## a-SiO2 (4.1 OH/nm²), reaction O-[C3H9Si]* + TaCl5 → O-TaCl4* + [C3H9Si]Cl at a full inhibitor layer of (dimethylamino)trimethylsilane (bound by SiMe3(NMe2) + H* → SiC3H9* + C2H7N; 2.8 per nm²), 1.45 nm² periodic slab, gas held at 10 Pa
transition-state theory on HSE06-D3(BJ)//r²SCAN+rVV10 results
remark: not checked against measurements; an unconfirmed saddle; one patch of a glass that a learned potential made; the slab has a lower form; with estimated vibrations
activation energy of the reaction from the adsorbed state, from the local Arrhenius slope at 400 °C: 1.62 eV
log10 of the first-order rate constant for reaction of the adsorbed species, in s⁻¹, at 400 °C: 2.3
log10 k_r (reverse reaction, k_r in s⁻¹) at 400 °C: 3.8
log10 of the reaction probability at 400 °C: -10.3